Simulation summary

When the etch step (*O)3Si(OH) + H2O(g) → (*O)2Si(OH)2 + *OH (H2O breaking the Si-O back bond) on OH-terminated a-SiO2, 4.1 OH/nm² (at a site where one Si atom starts bonded to O at 1.59, O at 1.61, O at 1.64, O at 1.65 Å, 1.45 nm² cell) is calculated with transition-state theory on ωB97M-V//r2SCAN+rVV10 (remark: r2SCAN+rVV10 missed its lab check on barriers; a higher saddle may lie on the way; one patch of a glass that a learned potential made; one site of one small amorphous model; the surface is metastable, as it has a lower form), the log10 of the rate per vacant site in s⁻¹ for barrier crossing from the gas phase, 1 Torr and 25 °C is -14.5, the log10 of the rate per vacant site in s⁻¹ for barrier crossing from the gas phase, 1 Torr and 250 °C is -7.6, the log10 of the rate per vacant site in s⁻¹ for barrier crossing from the gas phase, 1 Torr and 600 °C is -3.9, the log10 of the unimolecular rate constant in s⁻¹ at 25 °C, adsorbed state to transition state is -13.7, the log10 of the unimolecular rate constant in s⁻¹ at 250 °C, adsorbed state to transition state is -2.4 and the log10 of the unimolecular rate constant in s⁻¹ at 600 °C, adsorbed state to transition state is 3.5. We ran PBEsol on r2SCAN geometries on Pb on Cu's site at the coherent twin boundary on (111) in Cu in Fm-3m (remark: not checked against measurements) and found that its segregation energy at the site closest to the fault plane (negative = bound) is -0.062 eV. We ran r2SCAN+rVV10//rev-vdW-DF2 on TiZn16 in Cmcm (remark: not checked against measurements) and found that its formation enthalpy at 298 K including harmonic vibrational contributions is -0.069 eV/atom. When the gas-phase dissociative electron attachment e⁻ + GaMeF2 → GaF2 + CH3⁻ is calculated with PBE0-D3(BJ)//ωB97X-D3(BJ) (remark: not checked against measurements), the thermochemical threshold at 0 K is 3.30 eV. When thermal ALD of Mo3Si on Si-terminated Mo3Si(110) from Mo((CH3)3CN)2(N(CH3)2)2, then SiH3N(CH3)2 (doses: 10 Pa for 2 s then 100 Pa for 10 s, with 5 s purges) is calculated with a mean-field microkinetic model on optB88-vdW//rev-vdW-DF2 (worse than guessing on published processes) (remark: this model missed its lab check; growth from the precursor alone may be false; the model has no sink for the precursor's carbon, so any that stays limits growth; saturation is unsure, as dense layers rebuild the surface; unlimited, CVD-like growth from an endless supply of gas, off the film's composition, with solid Si3N4 favoured; the amount may depend on the film's assumed reach), the net growth per cycle (GPC) of Mo at 300 °C is 43 atoms/nm², the net growth per cycle (GPC) of Si at 300 °C is 85 atoms/nm², the net growth per cycle (GPC) of Mo at 400 °C is 230 atoms/nm² and the net growth per cycle (GPC) of Si at 400 °C is 460 atoms/nm². When an O atom (bonded to 3 In and 1 Ga; 2.85 Å from the defect) at interstitial H (charge -1; as a hydroxyl; nearest metals Ga at 2.6 Å, Zn at 2.6 Å, Zn at 2.8 Å, In at 2.9 Å and In at 3.1 Å) in amorphous InGaZnO4 is calculated with LAK on r2SCAN geometries (remark: such values missed their lab check; a learned potential made the glass; metals trap two of the electrons, and in HSE06 such forms are almost never as stable as charge +1), the ¹⁷O quadrupolar coupling constant C_Q is 2.65 MHz. When gaseous Sb(NH2)2 (name: diamidoantimony) is calculated with binary-encounter-Bethe (BEB) theory on Hartree-Fock orbitals with an ωB97M-V threshold (remark: not checked against measurements), the maximum total electron ionization cross section σ_max is 9.83 Å² and the energy of the electron-impact ionisation cross-section maximum is 66 eV. When the reaction CHOH* → CH* + OH* on N-terminated ε-TaN(10-11) is calculated with RPBE//rev-vdW-DF2 (remark: not checked against measurements), the surface reaction energy ΔE, each adsorbate in its own cell is -2.23 eV. We ran r2SCAN on an O atom (bonded to 1 In, 1 Ga and 1 Zn; 2.56 Å from the defect) at an O vacancy holding two H (charge 0; as two H on metals; the missing O was bonded to 1 In, 1 Ga and 2 Zn; nearest metals Zn at 1.7 Å, Ga at 1.9 Å, Zn at 2.3 Å, In at 2.4 Å and Zn at 3.5 Å) in amorphous In-Ga-Zn-O (In:Ga:Zn = 1:3:2) (remark: such values missed their lab check; a learned potential made the glass) and found that its ¹⁷O quadrupolar coupling constant C_Q is 5.49 MHz and its asymmetry parameter η of the electric field gradient tensor is 0.63. When the aqueous cleavage of the Ge-Ge bond of Ge(OGeH3)3-GeH3 (a cluster model of germanium under its native oxide) by water (3 further explicit waters, in pure water, associative path) is calculated with r2SCAN-D4/SMD//B3LYP-D4 (remark: this method missed its lab check; ωB97M-V's barriers for Ge and SiGe are far above those from measured etch rates), the activation free energy at 25 °C (largest rise from the reactants or any earlier minimum) is 142.5 kJ/mol and the decadic logarithm of the Eyring–Polanyi rate per bond in s⁻¹ at 25 °C in neat water is -12.2. When diffusion of the interstitial O in bulk CsCl-type IrAl is calculated with PBEsol (remark: not checked against measurements), the Em is 0.29 eV. When acetylacetone (enol) adsorbed on clean Mo(110) surface (1.12 nm² cell) is calculated with optB88-vdW//r2SCAN+rVV10 (remark: not checked against measurements), the molecular ΔE_ads (negative for binding) is -2.43 eV. We ran r2SCAN+rVV10 on Ge:ZrO2, tetragonal P42/nmc, 12.5% cation-site substitution, dopants ordered into adjacent cation planes in turn perpendicular to the polar-phase b axis (stress-free, Zr28Ge4O64 cell) and found that its effective coordination number of Ge is 4.0, its mean bond length of germanium atoms is 1.783 Å, its effective coordination number of Zr is 6.9, its mean bond length of zirconium atoms is 2.161 Å, its effective coordination number of O is 2.9 and its mean bond length of oxygen atoms is 2.071 Å. We ran transition-state theory on ωB97M-V//PBE0-D3(BJ) on the gas-phase reaction Ta(OMe)5 + NH3 → Ta(NH2)(OMe)4 + MeOH (remark: not checked against measurements; the saddle lies below the separated products; the barrier from the reactants' complex may be much higher) and found that its log10 of the effective first-order rate constant in s⁻¹ for 100 Pa of coreactant at 200 °C is 0.0, its log10 of the effective first-order rate constant in s⁻¹ for 100 Pa of coreactant at 300 °C is 0.3 and its log10 of the effective first-order rate constant in s⁻¹ for 100 Pa of coreactant at 400 °C is 0.6. When N-doped 2H-WS2 (P63/mmc) with 2.08% of S sites substituted (7.7×10²⁰ cm⁻³) (bulk layered crystal, periodic array of neutral dopants, at the undoped r2SCAN+rVV10 lattice, no spin-orbit coupling) is calculated with LAK on r2SCAN+rVV10 geometries (remark: not checked against measurements; the mass is rough, as the band is strongly mixed), the v_doped/v_undoped (band velocity at the Fermi surface, supercell folding corrected) is 0.90. We ran r2SCAN on interstitial B in diamond-cubic Ge in Fd-3m (remark: the spin is unsure; a lower state may be missing) and found that its unpaired-spin count for q = 0 is 1, its unpaired-spin count for q = -1 is 0.0 and its on-site magnetic moment of B in the 0 charge state, integrated over the PAW sphere is 0.22 μ_B. When an O atom (neighbours Ga at 1.86 Å (which has 4 O), In at 2.15 Å (5 O), In at 2.18 Å (4 O); 3.04 Å from the defect) at an O vacancy (charge +1; the missing O was bonded to 2 In and 1 Ga; nearest metals Ga at 1.7 Å, In at 1.9 Å, In at 2.7 Å, Ga at 3.1 Å and Ga at 3.2 Å) in amorphous InGaO_x (In/Ga = 1/1) is calculated with LAK on r2SCAN geometries (remark: not checked against measurements; a learned potential made the glass; this form is never the stable one in HSE06), the ¹⁷O Fermi contact term is -70.0 MHz, the ¹⁷O HFC tensor principal value of least magnitude is -54.0 MHz, the intermediate-magnitude principal value of the ¹⁷O hyperfine tensor is -54.0 MHz and the largest-magnitude principal value of the ¹⁷O hyperfine tensor is -101 MHz. When a vacancy of C in 3C-SiC in F-43m (in its lowest form at each charge) is calculated with HSE06 (remark: not checked against measurements), the relaxation volume (charge state +1, electron reservoir at the VBM) is -1.4 Å³, the relaxation volume (charge state +1, electron reservoir at the CBM) is -1.8 Å³, the biaxial strain coefficient of the defect formation energy ((001) plane, tensile positive), lowest value over all orientations, charge state +1, Fermi energy at the valence-band edge is -34 meV/%, the largest (most positive) strain derivative of the formation energy among defect orientations, (001) biaxial tension, charge state +1, Fermi level at the valence band maximum is 150 meV/%, the dE_f/dε for uniaxial stress ∥ [110] (ε > 0 in tension, q = +1, EF = E_VBM, min. over orientations) is -18 meV/% and the maximum strain derivative of the defect formation energy over orientations, uniaxial tension along [110], charge state +1, Fermi level at the VBM is 79 meV/%. We ran CCSD(T)//ωB97X-D3(BJ) on the gas-phase dissociative ionization e⁻ + GeMe2(OH)2 → GeMe(OH)2⁺ + CH3 + 2 e⁻ (remark: not checked against measurements) and found that its thermochemical threshold at 0 K is 10.40 eV. We ran DD-PBE0 on HSE06 geometries on V_N in w-AlN (charge +2, spin 1/2, about C3v symmetry, nucleus: Al with 3 N at 1.82 Å, 3.66 Å from the atom with the most spin) and found that its ²⁷Al CQ is 28.4 MHz and its Voronoi atomic spin population ρ is 0.075 electrons. When Si substituting for Al at the (110) antiphase boundary in NiAl in Pm-3m (with a shift of 1/2[1-11], after sliding sideways from the ideal structure) is calculated with RPBE on r2SCAN geometries (remark: not checked against measurements), the segregation energy at the site closest to the fault plane (negative = bound) is -0.189 eV. We ran CCSD(T)//ωB97X-D3(BJ) on dissociative attachment (e + BrCl → Br + Cl⁻, gas phase) (remark: not checked against measurements) and found that its thermochemical threshold at 0 K is -1.41 eV. When SiHOH* on Si-terminated t-WSi2(112) is calculated with rev-vdW-DF2 (remark: this method missed its lab check), the formation energy E_f with respect to gaseous H2O, SiH4 and H2 is -1.41 eV. We ran CCSD(T)//ωB97X-D3(BJ) on the dissociation of an isolated CFClI molecule into CClI and F⁻ upon capture of a free electron (remark: not checked against measurements) and found that its thermochemical threshold at 0 K is 0.81 eV.